Relaxed structures from a DFT study of Mo5Si3 (I4/mcm); W5Si3-type structure, in tension along [110]

They can include metastable forms, forms that only their symmetry keeps from distorting, and reference structures, such as a clean host or a free molecule. Many lattices were held, and may come from another functional.

The crystal (Mo5Si3), relaxed in r2SCAN with its tensile strain held at 1% and its other strains free:
{"group": "Fmmm", "cell": {"a": 4.882, "b": 13.598, "c": 13.771}, "sites": [["Mo", "8g", 0.25, 0, 0], ["Mo", "16m", 0, 0.0993, 0.3236], ["Mo", "16m", 0, 0.1766, 0.0996], ["Si", "8f", 0.25, 0.25, 0.25], ["Si", "8h", 0, 0.1675, 0.5], ["Si", "8i", 0, 0, 0.167]]}

The crystal (Mo5Si3), relaxed in r2SCAN with its tensile strain held at 2.5% and its other strains free:
{"group": "Fmmm", "cell": {"a": 4.863, "b": 13.542, "c": 13.976}, "sites": [["Mo", "8g", 0.25, 0, 0.5], ["Mo", "16m", 0, 0.0989, 0.3237], ["Mo", "16m", 0, 0.1767, 0.0996], ["Si", "8f", 0.25, 0.25, 0.25], ["Si", "8h", 0, 0.1679, 0.5], ["Si", "8i", 0, 0, 0.1666]]}

The crystal (Mo5Si3), relaxed in r2SCAN with its tensile strain held at 5% and its other strains free:
{"group": "Fmmm", "cell": {"a": 4.834, "b": 13.457, "c": 14.317}, "sites": [["Mo", "8g", 0.2497, 0, 0.5], ["Mo", "16m", 0, 0.0985, 0.3237], ["Mo", "16m", 0, 0.1768, 0.0996], ["Si", "8f", 0.25, 0.25, 0.25], ["Si", "8h", 0, 0.1688, 0.5], ["Si", "8i", 0, 0, 0.1661]]}

The crystal (Mo5Si3), relaxed in r2SCAN with its tensile strain held at 7.5% and its other strains free:
{"group": "Fmmm", "cell": {"a": 4.805, "b": 13.367, "c": 14.658}, "sites": [["Mo", "8g", 0.2489, 0, 0.5], ["Mo", "16m", 0, 0.0981, 0.3236], ["Mo", "16m", 0, 0.1766, 0.0997], ["Si", "8f", 0.25, 0.25, 0.25], ["Si", "8h", 0, 0.1701, 0.5], ["Si", "8i", 0, 0, 0.1656]]}

The crystal (Mo5Si3), relaxed in r2SCAN with its tensile strain held at 10% and its other strains free:
{"group": "Fmmm", "cell": {"a": 4.782, "b": 13.262, "c": 14.999}, "sites": [["Mo", "8g", 0.2483, 0, 0.5], ["Mo", "16m", 0, 0.0983, 0.3236], ["Mo", "16m", 0, 0.1764, 0.0999], ["Si", "8f", 0.25, 0.25, 0.25], ["Si", "8h", 0, 0.1716, 0.5], ["Si", "8i", 0, 0, 0.1655]]}

The crystal (Mo5Si3), relaxed in r2SCAN with its tensile strain held at 12.5% and its other strains free:
{"group": "Fmmm", "cell": {"a": 4.751, "b": 13.188, "c": 15.339}, "sites": [["Mo", "8g", 0.2471, 0, 0.5], ["Mo", "16m", 0, 0.0986, 0.3238], ["Mo", "16m", 0, 0.1763, 0.0992], ["Si", "8f", 0.25, 0.25, 0.25], ["Si", "8h", 0, 0.1727, 0.5], ["Si", "8i", 0, 0, 0.1655]]}

The crystal (Mo5Si3), relaxed in r2SCAN with its tensile strain held at 15% and its other strains free:
{"group": "Fmmm", "cell": {"a": 4.724, "b": 13.109, "c": 15.68}, "sites": [["Mo", "8g", 0.2467, 0, 0.5], ["Mo", "16m", 0, 0.0991, 0.3245], ["Mo", "16m", 0, 0.176, 0.098], ["Si", "8f", 0.25, 0.25, 0.25], ["Si", "8h", 0, 0.1737, 0.5], ["Si", "8i", 0, 0, 0.1655]]}

The crystal (Mo5Si3), relaxed in r2SCAN with its tensile strain held at 20% and its other strains free:
{"group": "Fmmm", "cell": {"a": 4.676, "b": 12.963, "c": 16.362}, "sites": [["Mo", "8g", 0.2469, 0, 0.5], ["Mo", "16m", 0, 0.1007, 0.328], ["Mo", "16m", 0, 0.1759, 0.0946], ["Si", "8f", 0.25, 0.25, 0.25], ["Si", "8h", 0, 0.1748, 0.5], ["Si", "8i", 0, 0, 0.1632]]}

The crystal (Mo5Si3), relaxed in r2SCAN with its tensile strain held at 22.5% and its other strains free:
{"group": "Fmmm", "cell": {"a": 4.66, "b": 12.898, "c": 16.703}, "sites": [["Mo", "8g", 0.2475, 0, 0.5], ["Mo", "16m", 0, 0.1016, 0.3308], ["Mo", "16m", 0, 0.1762, 0.0927], ["Si", "8f", 0.25, 0.25, 0.25], ["Si", "8h", 0, 0.1748, 0.5], ["Si", "8i", 0, 0, 0.16]]}

The crystal (Mo5Si3), relaxed in r2SCAN with its tensile strain held at 17.5% and its other strains free:
{"group": "Fmmm", "cell": {"a": 4.699, "b": 13.033, "c": 16.021}, "sites": [["Mo", "8g", 0.2466, 0, 0.5], ["Mo", "16m", 0, 0.0999, 0.3263], ["Mo", "16m", 0, 0.1759, 0.0963], ["Si", "8f", 0.25, 0.25, 0.25], ["Si", "8h", 0, 0.1744, 0.5], ["Si", "8i", 0, 0, 0.1644]]}

The crystal (Mo5Si3), relaxed in PBEsol with its tensile strain held at 1% and its other strains free:
{"group": "Fmmm", "cell": {"a": 4.859, "b": 13.549, "c": 13.724}, "sites": [["Mo", "8g", 0.2499, 0, 0], ["Mo", "16m", 0, 0.0993, 0.324], ["Mo", "16m", 0, 0.1763, 0.0994], ["Si", "8f", 0.25, 0.25, 0.25], ["Si", "8h", 0, 0.1677, 0.5], ["Si", "8i", 0, 0, 0.1674]]}

The crystal (Mo5Si3), relaxed in PBEsol with its tensile strain held at 2.5% and its other strains free:
{"group": "Fmmm", "cell": {"a": 4.841, "b": 13.494, "c": 13.928}, "sites": [["Mo", "8g", 0.2499, 0, 0], ["Mo", "16m", 0, 0.099, 0.3241], ["Mo", "16m", 0, 0.1764, 0.0994], ["Si", "8f", 0.25, 0.25, 0.25], ["Si", "8h", 0, 0.1681, 0.5], ["Si", "8i", 0, 0, 0.1671]]}

The crystal (Mo5Si3), relaxed in PBEsol with its tensile strain held at 5% and its other strains free:
{"group": "Fmmm", "cell": {"a": 4.811, "b": 13.406, "c": 14.267}, "sites": [["Mo", "8g", 0.2498, 0, 0.5], ["Mo", "16m", 0, 0.0985, 0.3241], ["Mo", "16m", 0, 0.1765, 0.0993], ["Si", "8f", 0.25, 0.25, 0.25], ["Si", "8h", 0, 0.1689, 0.5], ["Si", "8i", 0, 0, 0.1667]]}

The crystal (Mo5Si3), relaxed in PBEsol with its tensile strain held at 7.5% and its other strains free:
{"group": "Fmmm", "cell": {"a": 4.785, "b": 13.311, "c": 14.607}, "sites": [["Mo", "8g", 0.2495, 0, 0.5], ["Mo", "16m", 0, 0.0983, 0.3241], ["Mo", "16m", 0, 0.1764, 0.0994], ["Si", "8f", 0.25, 0.25, 0.25], ["Si", "8h", 0, 0.17, 0.5], ["Si", "8i", 0, 0, 0.1665]]}

The crystal (Mo5Si3), relaxed in PBEsol with its tensile strain held at 10% and its other strains free:
{"group": "Fmmm", "cell": {"a": 4.76, "b": 13.208, "c": 14.947}, "sites": [["Mo", "8g", 0.2491, 0, 0.5], ["Mo", "16m", 0, 0.0984, 0.3242], ["Mo", "16m", 0, 0.1763, 0.0995], ["Si", "8f", 0.25, 0.25, 0.25], ["Si", "8h", 0, 0.1713, 0.5], ["Si", "8i", 0, 0, 0.1664]]}

The crystal (Mo5Si3), relaxed in PBEsol with its tensile strain held at 12.5% and its other strains free:
{"group": "Fmmm", "cell": {"a": 4.731, "b": 13.13, "c": 15.287}, "sites": [["Mo", "8g", 0.2486, 0, 0.5], ["Mo", "16m", 0, 0.0988, 0.3246], ["Mo", "16m", 0, 0.1762, 0.0986], ["Si", "8f", 0.25, 0.25, 0.25], ["Si", "8h", 0, 0.1722, 0.5], ["Si", "8i", 0, 0, 0.1666]]}

The crystal (Mo5Si3), relaxed in PBEsol with its tensile strain held at 15% and its other strains free:
{"group": "Fmmm", "cell": {"a": 4.704, "b": 13.05, "c": 15.626}, "sites": [["Mo", "8g", 0.2483, 0, 0.5], ["Mo", "16m", 0, 0.0993, 0.3254], ["Mo", "16m", 0, 0.176, 0.0974], ["Si", "8f", 0.25, 0.25, 0.25], ["Si", "8h", 0, 0.1732, 0.5], ["Si", "8i", 0, 0, 0.1668]]}

The crystal (Mo5Si3), relaxed in PBEsol with its tensile strain held at 17.5% and its other strains free:
{"group": "Fmmm", "cell": {"a": 4.678, "b": 12.971, "c": 15.966}, "sites": [["Mo", "8g", 0.2481, 0, 0.5], ["Mo", "16m", 0, 0.1002, 0.3266], ["Mo", "16m", 0, 0.1758, 0.096], ["Si", "8f", 0.25, 0.25, 0.25], ["Si", "8h", 0, 0.1741, 0.5], ["Si", "8i", 0, 0, 0.1669]]}

The crystal (Mo5Si3), relaxed in PBEsol with its tensile strain held at 25% and its other strains free:
{"group": "Fmmm", "cell": {"a": 4.624, "b": 12.757, "c": 16.985}, "sites": [["Mo", "8g", 0.2498, 0, 0.5], ["Mo", "16m", 0, 0.1025, 0.3325], ["Mo", "16m", 0, 0.1761, 0.0914], ["Si", "8f", 0.25, 0.25, 0.25], ["Si", "8h", 0, 0.1748, 0.5], ["Si", "8i", 0, 0, 0.1613]]}

The crystal (Mo5Si3), relaxed in PBEsol with its tensile strain held at 27.5% and its other strains free:
{"group": "Fmmm", "cell": {"a": 4.634, "b": 12.674, "c": 17.325}, "sites": [["Mo", "8g", 0.2496, 0, 0], ["Mo", "16m", 0, 0.1043, 0.34], ["Mo", "16m", 0, 0.1757, 0.0894], ["Si", "8f", 0.25, 0.25, 0.25], ["Si", "8h", 0, 0.1746, 0.5], ["Si", "8i", 0, 0, 0.1575]]}

The crystal (Mo5Si3), relaxed in PBEsol with its tensile strain held at 20% and its other strains free:
{"group": "Fmmm", "cell": {"a": 4.656, "b": 12.895, "c": 16.306}, "sites": [["Mo", "8g", 0.2488, 0, 0.5], ["Mo", "16m", 0, 0.101, 0.3284], ["Mo", "16m", 0, 0.1759, 0.0944], ["Si", "8f", 0.25, 0.25, 0.25], ["Si", "8h", 0, 0.1743, 0.5], ["Si", "8i", 0, 0, 0.1657]]}

The crystal (Mo5Si3), relaxed in PBEsol with its tensile strain held at 22.5% and its other strains free:
{"group": "Fmmm", "cell": {"a": 4.639, "b": 12.825, "c": 16.645}, "sites": [["Mo", "8g", 0.2492, 0, 0.5], ["Mo", "16m", 0, 0.1019, 0.3307], ["Mo", "16m", 0, 0.1759, 0.0929], ["Si", "8f", 0.25, 0.25, 0.25], ["Si", "8h", 0, 0.1746, 0.5], ["Si", "8i", 0, 0, 0.1635]]}

The crystal (Mo5Si3), relaxed in RPBE with its tensile strain held at 1% and its other strains free:
{"group": "Fmmm", "cell": {"a": 4.929, "b": 13.711, "c": 13.886}, "sites": [["Mo", "8g", 0.25, 0, 0], ["Mo", "16m", 0, 0.0993, 0.3237], ["Mo", "16m", 0, 0.1765, 0.0995], ["Si", "8f", 0.25, 0.25, 0.25], ["Si", "8h", 0, 0.1674, 0.5], ["Si", "8i", 0, 0, 0.167]]}

The crystal (Mo5Si3), relaxed in RPBE with its tensile strain held at 2.5% and its other strains free:
{"group": "Fmmm", "cell": {"a": 4.91, "b": 13.655, "c": 14.092}, "sites": [["Mo", "8g", 0.25, 0, 0.5], ["Mo", "16m", 0, 0.0989, 0.3238], ["Mo", "16m", 0, 0.1766, 0.0995], ["Si", "8f", 0.25, 0.25, 0.25], ["Si", "8h", 0, 0.1678, 0.5], ["Si", "8i", 0, 0, 0.1667]]}

The crystal (Mo5Si3), relaxed in RPBE with its tensile strain held at 5% and its other strains free:
{"group": "Fmmm", "cell": {"a": 4.88, "b": 13.568, "c": 14.436}, "sites": [["Mo", "8g", 0.2495, 0, 0.5], ["Mo", "16m", 0, 0.0984, 0.3238], ["Mo", "16m", 0, 0.1766, 0.0994], ["Si", "8f", 0.25, 0.25, 0.25], ["Si", "8h", 0, 0.1688, 0.5], ["Si", "8i", 0, 0, 0.1662]]}

The crystal (Mo5Si3), relaxed in RPBE with its tensile strain held at 7.5% and its other strains free:
{"group": "Fmmm", "cell": {"a": 4.853, "b": 13.474, "c": 14.78}, "sites": [["Mo", "8g", 0.2489, 0, 0.5], ["Mo", "16m", 0, 0.0981, 0.3237], ["Mo", "16m", 0, 0.1765, 0.0995], ["Si", "8f", 0.25, 0.25, 0.25], ["Si", "8h", 0, 0.1699, 0.5], ["Si", "8i", 0, 0, 0.1658]]}

The crystal (Mo5Si3), relaxed in RPBE with its tensile strain held at 10% and its other strains free:
{"group": "Fmmm", "cell": {"a": 4.828, "b": 13.374, "c": 15.124}, "sites": [["Mo", "8g", 0.2483, 0, 0.5], ["Mo", "16m", 0, 0.0982, 0.3237], ["Mo", "16m", 0, 0.1764, 0.0996], ["Si", "8f", 0.25, 0.25, 0.25], ["Si", "8h", 0, 0.1712, 0.5], ["Si", "8i", 0, 0, 0.1657]]}

The crystal (Mo5Si3), relaxed in RPBE with its tensile strain held at 12.5% and its other strains free:
{"group": "Fmmm", "cell": {"a": 4.797, "b": 13.295, "c": 15.467}, "sites": [["Mo", "8g", 0.2476, 0, 0.5], ["Mo", "16m", 0, 0.0986, 0.3241], ["Mo", "16m", 0, 0.1763, 0.0987], ["Si", "8f", 0.25, 0.25, 0.25], ["Si", "8h", 0, 0.1722, 0.5], ["Si", "8i", 0, 0, 0.1657]]}

The crystal (Mo5Si3), relaxed in RPBE with its tensile strain held at 15% and its other strains free:
{"group": "Fmmm", "cell": {"a": 4.769, "b": 13.217, "c": 15.811}, "sites": [["Mo", "8g", 0.2472, 0, 0.5], ["Mo", "16m", 0, 0.0991, 0.3248], ["Mo", "16m", 0, 0.1761, 0.0975], ["Si", "8f", 0.25, 0.25, 0.25], ["Si", "8h", 0, 0.1732, 0.5], ["Si", "8i", 0, 0, 0.1658]]}

The crystal (Mo5Si3), relaxed in RPBE with its tensile strain held at 22.5% and its other strains free:
{"group": "Fmmm", "cell": {"a": 4.702, "b": 13.001, "c": 16.842}, "sites": [["Mo", "8g", 0.248, 0, 0.5], ["Mo", "16m", 0, 0.1014, 0.33], ["Mo", "16m", 0, 0.1762, 0.0927], ["Si", "8f", 0.25, 0.25, 0.25], ["Si", "8h", 0, 0.1745, 0.5], ["Si", "8i", 0, 0, 0.1612]]}

The crystal (Mo5Si3), relaxed in RPBE with its tensile strain held at 25% and its other strains free:
{"group": "Fmmm", "cell": {"a": 4.687, "b": 12.946, "c": 17.186}, "sites": [["Mo", "8g", 0.2483, 0, 0.5], ["Mo", "16m", 0, 0.1026, 0.333], ["Mo", "16m", 0, 0.1763, 0.091], ["Si", "8f", 0.25, 0.25, 0.25], ["Si", "8h", 0, 0.1747, 0.5], ["Si", "8i", 0, 0, 0.1574]]}

The crystal (Mo5Si3), relaxed in RPBE with its tensile strain held at 20% and its other strains free:
{"group": "Fmmm", "cell": {"a": 4.72, "b": 13.067, "c": 16.498}, "sites": [["Mo", "8g", 0.2475, 0, 0.5], ["Mo", "16m", 0, 0.1008, 0.3281], ["Mo", "16m", 0, 0.176, 0.0943], ["Si", "8f", 0.25, 0.25, 0.25], ["Si", "8h", 0, 0.1742, 0.5], ["Si", "8i", 0, 0, 0.1635]]}

The crystal (Mo5Si3), relaxed in RPBE with its tensile strain held at 17.5% and its other strains free:
{"group": "Fmmm", "cell": {"a": 4.743, "b": 13.139, "c": 16.155}, "sites": [["Mo", "8g", 0.2472, 0, 0.5], ["Mo", "16m", 0, 0.1, 0.3264], ["Mo", "16m", 0, 0.176, 0.0959], ["Si", "8f", 0.25, 0.25, 0.25], ["Si", "8h", 0, 0.1738, 0.5], ["Si", "8i", 0, 0, 0.1651]]}
